According to r²SCAN, InGd₂ (#194) has a width of hyperbolic range of 0.00 eV and a mean interband ε2 from 800 to 2500 nm of 24.

According to r2SCAN shifted to the HSE06 gap, Sn₂Pd₂NbY (#31) has a calculated onset above band gap of 0.51 eV, an onset of direct absorption at 10 per μm of 1.29 eV, a direct absorption at 589 nm of 65 per μm and an efficiency of an ideal solar cell 0.5 μm thick by direct absorption of 12.5 %.

According to r2SCAN+rVV10, GaSbTe₂ (#166) has a nearest neighbours (Ga–Te) of 3.04 Å and a nearest neighbours (Sb–Te) of 3.10 Å.

According to r2SCAN shifted to the HSE06 gap, RhCuSr₂O₅ (#36) has a refractive index at long wavelengths of 2.99, an electronic permittivity of 8.91, a refractive index at 589 nm of 2.18, a birefringence at long wavelengths of 0.933, a birefringence at 589 nm of 0.652 and an onset of direct absorption at 1 per μm of 1.46 eV.